Simulation summary

[r²SCAN] amorphous 2:1:1 indium-gallium-zinc oxide, O atom (bonded to 2 In, 1 Ga and 1 Zn at 1.90 to 2.25 Å), defect-free, quenched sample 6 (remark: such values missed their lab check; a learned potential made the glass): ¹⁷O quadrupole coupling constant (C_Q) = -2.68 MHz, quadrupole asymmetry parameter η = 0.65
[HSE06 on r2SCAN geometries] amorphous In-Ga-Zn oxide (In:Ga:Zn = 1:1:2), O atom (bonded to 3 In and 1 Zn; to 2 In and 2 Zn without the defect; 2.75 Å from the defect) at interstitial H (charge -1; as H on metal; nearest metals In at 1.8 Å, In at 2.0 Å, In at 2.9 Å, Zn at 3.0 Å and Zn at 3.0 Å) (remark: such values missed their lab check; a learned potential made the glass; usually not the lowest form at this charge; includes a lasting rearrangement of the glass): ¹⁷O quadrupole coupling constant (C_Q) = -3.05 MHz
[r²SCAN] a-InGaZnO₄, O atom (bonded to 1 Ga and 2 Zn; to 1 In, 1 Ga and 2 Zn without the defect; 3.81 Å from the defect) at interstitial H (charge -1; as a hydroxyl; nearest metals Ga at 2.3 Å, In at 2.8 Å, In at 2.9 Å, In at 3.2 Å and In at 3.3 Å) (remark: such values missed their lab check; a learned potential made the glass; it may ionize in a larger cell; metals trap two of the electrons, and in HSE06 such forms are almost never as stable as charge +1; the sign means little, as η is near 1): ¹⁷O quadrupole coupling constant (C_Q) = -3.00 MHz, quadrupole asymmetry parameter η = 0.99
[HSE06 on r2SCAN geometries] amorphous 4:1:1 indium-gallium-zinc oxide, O atom (bonded to 2 In and 1 Ga at 1.86 to 2.14 Å), defect-free, quenched sample 4 (remark: such values missed their lab check; a learned potential made the glass): ¹⁷O quadrupole coupling constant (C_Q) = 5.63 MHz
[HSE06 on r2SCAN geometries] amorphous In-Ga-Zn oxide (In:Ga:Zn = 5:1:6), O atom (bonded to 1 In and 3 Zn; 3.18 Å from the defect) at an O vacancy (charge +2; the missing O was bonded to 2 In and 2 Zn; nearest metals Zn at 1.9 Å, In at 2.2 Å, In at 2.3 Å, Zn at 2.6 Å and Ga at 3.2 Å) (remark: such values missed their lab check; a learned potential made the glass; the sign means little, as η is near 1): ¹⁷O quadrupole coupling constant (C_Q) = -3.06 MHz
[LAK on r2SCAN geometries] amorphous 1:3:2 indium-gallium-zinc oxide, O atom (bonded to 1 In, 2 Ga and 1 Zn; 3.81 Å from the defect) at an O vacancy (charge 0; the missing O was bonded to 3 In and 1 Ga; nearest metals Ga at 1.7 Å, In at 2.2 Å, In at 2.5 Å, In at 2.6 Å and Zn at 3.1 Å) (remark: such values missed their lab check; a learned potential made the glass): ¹⁷O quadrupole coupling constant (C_Q) = 2.71 MHz
[r²SCAN] amorphous In-Zn oxide (In:Zn = 1:2), O atom (bonded to 5 Zn; 3.59 Å from the defect) at interstitial H (charge +1; as a hydroxyl; nearest metals Zn at 2.4 Å, Zn at 2.6 Å, Zn at 2.6 Å, Zn at 2.6 Å and Zn at 2.7 Å) (remark: such values missed their lab check; a learned potential made the glass; the structure isn't a minimum in HSE06): ¹⁷O quadrupole coupling constant (C_Q) = 1.82 MHz, quadrupole asymmetry parameter η = 0.39
[r²SCAN] amorphous In-Ga-Zn oxide (In:Ga:Zn = 4:2:3), O atom (bonded to 1 In, 1 Ga and 2 Zn; 2.85 Å from the defect) at an O vacancy (charge 0; the missing O was bonded to 1 In and 2 Ga; nearest metals Ga at 1.5 Å, In at 1.7 Å, Ga at 2.9 Å, In at 3.0 Å and Zn at 3.2 Å) (remark: such values missed their lab check; a learned potential made the glass): ¹⁷O quadrupole coupling constant (C_Q) = 2.15 MHz, quadrupole asymmetry parameter η = 0.56
[r²SCAN] amorphous In-Ga oxide (In:Ga = 2:1), O atom (bonded to 3 In and 1 Ga; 2.60 Å from the defect) at an O vacancy holding two H (charge +2; as one H on metal and a hydroxyl; the missing O was bonded to 3 In and 1 Ga; nearest metals In at 2.1 Å, Ga at 2.1 Å, In at 2.4 Å, In at 2.6 Å and In at 3.3 Å) (remark: such values missed their lab check; a learned potential made the glass): ¹⁷O quadrupole coupling constant (C_Q) = -3.13 MHz, quadrupole asymmetry parameter η = 0.64
[r²SCAN] amorphous Ga-Zn oxide (Ga:Zn = 5:1), O atom (bonded to 3 Ga; 3.16 Å from the defect) at interstitial H (charge -1; as H on metal; nearest metals Ga at 1.7 Å, Ga at 2.0 Å, Ga at 2.5 Å, Zn at 2.9 Å and Ga at 3.1 Å) (remark: such values missed their lab check; a learned potential made the glass; usually not the lowest form at this charge): ¹⁷O quadrupole coupling constant (C_Q) = 4.66 MHz, quadrupole asymmetry parameter η = 0.72
[HSE06 on r2SCAN geometries] amorphous In-Ga-Zn oxide (In:Ga:Zn = 3:1:1), O atom (bonded to 3 In and 1 Ga; 3.34 Å from the defect) at interstitial H (charge -1; as H on metal; nearest metals Zn at 1.7 Å, In at 1.9 Å, In at 3.0 Å, In at 3.3 Å and Ga at 3.4 Å) (remark: such values missed their lab check; a learned potential made the glass; usually not the lowest form at this charge): ¹⁷O quadrupole coupling constant (C_Q) = 2.21 MHz
[r2SCAN with semicore states] amorphous ternary oxide containing gallium and zinc in a mole ratio of 2 to 1, O atom (bonded to 3 Ga at 1.80 to 2.04 Å), defect-free, quenched sample 2 (remark: such values missed their lab check; a learned potential made the glass): ¹⁷O quadrupole coupling constant (C_Q) = 4.74 MHz
[LAK on r2SCAN geometries] amorphous In-Ga-Zn oxide (In:Ga:Zn = 2:1:2), O atom (bonded to 2 Ga and 2 Zn at 1.84 to 2.29 Å), defect-free, quenched sample 4 (remark: such values missed their lab check; a learned potential made the glass): ¹⁷O quadrupole coupling constant (C_Q) = 2.86 MHz
[HSE06 on r2SCAN geometries] a-Ga₂O₃, O atom (bonded to 3 Ga; 2.98 Å from the defect) at interstitial H (charge +1; as a hydroxyl; nearest metals Ga at 2.5 Å, Ga at 2.6 Å, Ga at 2.9 Å, Ga at 3.0 Å and Ga at 3.3 Å) (remark: such values missed their lab check; a learned potential made the glass): ¹⁷O quadrupole coupling constant (C_Q) = 5.38 MHz
[r²SCAN] amorphous Ga-Zn oxide (Ga:Zn = 1:2), O atom (bonded to 3 Zn; 3.95 Å from the defect) at interstitial H (charge +1; as a hydroxyl; nearest metals Zn at 2.5 Å, Zn at 2.5 Å, Zn at 2.7 Å, Zn at 2.9 Å and Zn at 3.2 Å) (remark: such values missed their lab check; a learned potential made the glass; includes a lasting rearrangement of the glass): ¹⁷O quadrupole coupling constant (C_Q) = 3.88 MHz, quadrupole asymmetry parameter η = 0.46
[LAK on r2SCAN geometries] amorphous 3:1:2 indium-gallium-zinc oxide, O atom (bonded to 2 In and 2 Zn at 1.95 to 2.21 Å), defect-free, quenched sample 6 (remark: such values missed their lab check; a learned potential made the glass): ¹⁷O quadrupole coupling constant (C_Q) = 1.40 MHz